At the RPBE//rev-vdW-DF2 level, SiH4* → SiH3* + H* on acac-precovered Rh(111) (1.9 acac/nm²) (1.57 nm² cell, acac: acetylacetonate) (remark: not checked against measurements; an adsorbed state may be short-lived; it may split as it lands) shows a reaction energy (each species adsorbed separately) of -1.75 eV.

At the optB88-vdW//rev-vdW-DF2 level, adsorbed Si2H6 on Mo(111) (remark: the same calculation in rev-vdW-DF2 missed its lab check; some starts fell apart, so it may be short-lived) shows an adsorption energy (negative if bound) of -1.88 eV and a formation energy (against SiH4(g) and H2(g)) of -1.75 eV.

Experimentally, Ir (fcc, Fm-3m) has a cohesive energy of 665.3 kJ/mol (sublimation enthalpy at 298 K). According to GGA-PBEsol, Ir (space group Fm-3m) has a cohesive energy of 8.38 eV/atom.

According to r²SCAN, an O atom (bonded to 4 In; 3.75 Å from the defect) at an O vacancy (charge 0; the missing O was bonded to 2 In and 1 Ga; nearest metals In at 1.7 Å, In at 1.8 Å, Ga at 2.2 Å, In at 3.6 Å and Zn at 3.8 Å) in amorphous In-Ga-Zn-O (In:Ga:Zn = 10:1:1) (remark: such values missed their lab check; a learned potential made the glass; it may ionize in a larger cell) has a quadrupole coupling C_Q of ¹⁷O of -2.28 MHz and a field-gradient asymmetry η of 0.86.

According to r2SCAN+rVV10, a C atom (bonded to N and 2 C; C-N 1.35 Å, C-C 1.40 to 1.41 Å) of intact adsorbed benzotriazole on clean α-Al2O3(0001) surface (surface concentration Γ = 0.73 nm⁻²) has a height above the adsorbate-free surface's top heavy atom of 3.5 Å.

At the RPBE//rev-vdW-DF2 level, Al(CH3CH(CH2)CH3)I2* → AlI2* + CH3CH(CH2)CH3* on the Al-terminated Al3Ti(110) surface shows an energy of the transition state relative to the gas-phase reactant of -0.39 eV.

At the B2GP-PLYP-D3(BJ)//ωB97X-D3(BJ) level, the gas-phase dissociative ionization e⁻ + IrMeCl2 → IrCl2⁺ + CH3 + 2 e⁻ (remark: not checked against measurements) shows a thermochemical threshold energy at 0 K of 12.27 eV.

At the rev-vdW-DF2//r2SCAN+rVV10 level, 1,3-dimethylimidazol-2-ylidene adsorbed on hydroxylated anatase TiO2(001), with 4.7 terminal OH per nm² (coverage 0.78 per nm², reacted: C5H9N2 (with H from the surface, unbound)) (remark: not checked against measurements; the real surface's reconstruction is left out; other products may be lower) shows a reactive adsorption energy from the gas (negative if exothermic) of -2.20 eV.

At the ωB97M-V//ωB97X-D3(BJ) level, gaseous SeMe(iPr) (name: isopropyl(methyl)selenium) shows a vertical ionization energy of 8.09 eV.

According to LAK ΔSCF on r2SCAN geometries, an O atom (bonded to 2 Al at 1.73 to 1.75 Å with an angle of 145°; 4.1 Å into the amorphous Al2O3 from the electrode's outer plane) in a stack of TiN(001)/a-Al2O3/TiN(001) stack with 5.2 extra O atoms per nm² (remark: atoms' shifts narrowly missed their lab check; one small model of the interface; the stack has a lower, rebuilt form; the oxide's binding energies are probably too high) has a core-level O 1s binding energy (from the Fermi level, calibrated to one measured line) of 529.68 eV.

At the B2GP-PLYP-D3(BJ)//ωB97X-D3(BJ) level, gaseous GeCl3(StBu) (name: (tert-butanethiolato)trichlorogermane) (remark: not checked against measurements) shows a vertical ionization energy of 9.47 eV, an adiabatic ionization energy of 9.07 eV, a vertical electron affinity of 0.28 eV, an adiabatic electron affinity of 1.49 eV and an anion vertical detachment energy of 3.10 eV.

At the a collision-limit estimate on ωB97M-V//PBE0-D3(BJ) level, the gas-phase reaction Cu(Me-amd) → Cu + Me-amd (Me-amd: N,N'-dimethylacetamidinato) (remark: not checked against measurements) shows a log10 of an upper bound on the high-pressure rate constant in s⁻¹ (200 °C) of -12.2, a log10 of an upper bound on the high-pressure rate constant in s⁻¹ (300 °C) of -7.2 and a log10 of an upper bound on the high-pressure rate constant in s⁻¹ (400 °C) of -3.7.

At the optB88-vdW//r2SCAN+rVV10 level, the reaction Ru(chd)(CO)3 → Ru(chd)(CO)2* + CO* (Ru(chd)(CO)3 = tricarbonyl(1,3-cyclohexadiene)ruthenium) at a full inhibitor layer of butanal (bound by butanal → C4H7O* + ½ H2; 3.8 per nm²) on Ru (0001), bare (1.57 nm² surface unit cell) (remark: not checked against measurements; an unconfirmed saddle) shows a transition-state energy (relative to the separated reactants) of 0.41 eV, an activation barrier (from the adsorbed state) of 1.28 eV and a shift of the transition-state energy by the inhibitor (inhibited less uninhibited surface, each at its best site) of 3.63 eV.

At the r2SCAN+rVV10 level, single Mo atom on suspended single-layer 1T-PtSe2 with one V_Se in the top face (initial adsorption site, atom arriving from below) shows a Bader charge of Mo of 0.74 e and a shortest Mo-Se distance of 2.56 Å.

At the HSE06 on r2SCAN+rVV10 geometries level, nitrogen-doped polar orthorhombic HfO2 (space group Pca2_1), N on 3.12% of anion sites, compensating V_O on 1.56% of O sites (stress-free conditions, Hf32O61N2 computational cell, concerted polarization reversal of the whole cell via the tetragonal state) shows a calculated band gap (at the transition state) of 5.05 eV.

At the r2SCAN ΔSCF level, an N atom (bonded to 4 Ti at 1.85 to 2.43 Å; 2.2 Å from the defect's centre; 0.4 Å into the electrode from the electrode's outer plane that the polarization points towards) at interstitial O (2.6 Å into the electrode from the electrode's outer plane that the polarization points towards) in a stack of TiN(111)/orthorhombic Hf0.5Zr0.5O2/TiN(111) stack with 5.6 additional O atoms per nm² (remark: atoms' shifts narrowly missed their lab check; one small model of the interface; the oxide has a head-to-head domain wall) shows a core-level N 1s binding-energy shift (relative to the same atom without the defect) of -1.35 eV.

At the transition-state theory on rev-vdW-DF2//r2SCAN+rVV10 level, the reaction Hf(NMe2)4 → C8H23HfN4* + H* (by C-H scission; Hf(NMe2)4 = tetrakis(dimethylamido)hafnium) at a full inhibitor layer of butylamine (bound by BuNH2 → C4H10N* + ½ H2; 6.1 per nm²), less one molecule per cell, on W (110), bare (10 Pa gas pressure, 1.48 nm² cell) (remark: not checked against measurements; from a constrained structure, not a true saddle; with estimated vibrations) shows a Arrhenius activation energy of the reaction from the adsorbed state (250 °C) of 5.13 eV, a log10 of the rate constant of the reaction from the adsorbed state in s⁻¹ (250 °C) of -40.9 and a log10 of the reaction probability per collision (250 °C) of -56.1.

According to HSE06 on r2SCAN+rVV10 geometries, a slab model of the monoclinic ZrO2 (-111) surface (P21/c, free-standing, 2 cation layers) (surface loading of 4 H2O for every 44 Å² of each face) (remark: not checked against measurements) has an energy relative to the bulk monoclinic (P21/c) phase and free H2O at 0 K of -207.4 meV per cation.

According to transition-state theory on r2SCAN+rVV10 (no better than guessing on published processes), the initial uptake of RuO4 after the inhibitor ethanol (100 Pa; a full layer wherever it stays) on pristine TiN(100) compared to amorphous Si3N4 bearing NH2 (4.3 nm⁻²) and NH (4.3 nm⁻²) (precursor partial pressure 10 Pa) (remark: this method missed its lab check on sticking probabilities; first steps on ideal surfaces, not a film's selectivity; one patch of a glass that a learned potential made; the limits are for a further step that takes 1 s or no time; the slab has a lower form; this approach missed its lab check on selectivity; uptake on Si3N4 is rough; uptake on TiN(100) is rough) has a lower limit of log10 of the uptake rate on TiN(100) over that on Si3N4 (150 °C) of 7.5, a lower limit of log10 of the uptake rate on TiN(100) over that on Si3N4 (250 °C) of 6.9, a lower limit of log10 of the uptake rate on TiN(100) over that on Si3N4 (350 °C) of 6.4, a upper limit of log10 of the uptake rate on TiN(100) over that on Si3N4 (150 °C) of 10.4, a upper limit of log10 of the uptake rate on TiN(100) over that on Si3N4 (250 °C) of 9.2 and a upper limit of log10 of the uptake rate on TiN(100) over that on Si3N4 (350 °C) of 8.4.

At the r²SCAN level, a Zn atom (bonded to 4 O; 3.41 Å from the defect) at interstitial H (charge -1; as a hydroxyl; nearest metals Ga at 2.2 Å, Zn at 2.3 Å, Ga at 2.7 Å, Ga at 2.7 Å and In at 3.0 Å) in a-InGaZnO4 (remark: not checked against measurements; a learned potential made the glass; metals trap two of the electrons, and in HSE06 such forms are almost never as stable as charge +1; without the cell's charged background, about 0.2 eV higher per unit of positive charge; with the core hole its sign may differ) shows an initial-state Zn 1s binding-energy shift (relative to its element's mean in the defect-free film) of 0.16 eV and an initial-state Zn 1s binding-energy shift (relative to the same atom without the defect) of 0.01 eV.

At the r2SCAN+SOC level, orthorhombic SrCd2 (space group #74) (r2SCAN-relaxed structure, a < b < c) shows a ballistic conductance per area (across the (111) plane) of 0.359 ×10¹⁵ S/m².

According to r2SCAN+rVV10, a slab model of the tetragonal Hf0.5Zr0.5O2 (001) surface (P42/nmc, free-standing, 6 cation layers) (Miller indices referred to a 3.6 × 3.6 × 5.2 Å cell, alternating Hf and Zr planes, 2 O replaced by NH per 26 Å² cell on each surface) (remark: not checked against measurements; it may have no barrier to the lower form; only metastable) has a change from the bulk in the spacing between cation layers 1 and 2 (counted from the surface, mean of both faces) of -0.5 %, a change from the bulk in the spacing between cation layers 2 and 3 (counted from the surface, mean of both faces) of 0.5 % and a change from the bulk in the spacing between cation layers 3 and 4 (counted from the surface, mean of both faces) of 0.3 %.

At the HSE06 on r2SCAN geometries level, an In atom (bonded to 6 O at 2.11 to 2.29 Å) in non-crystalline In-Zn oxide of metal composition In:Zn = 5:1 (quenched structure 2, no defects) (remark: such values missed their lab check, which had only other elements; a learned potential made the glass) shows a quadrupole coupling C_Q of ¹¹⁵In of -151 MHz.

At the HSE06-D3(BJ)//r2SCAN+rVV10 level, the etch reaction YF3(s) + PMe3(g) → YF3(PMe3)(g) of YF3 bulk (space group Pnma) (remark: only r2SCAN+rVV10 has a lab check's verdict) shows an overall reaction energy per atom removed of 3.23 eV.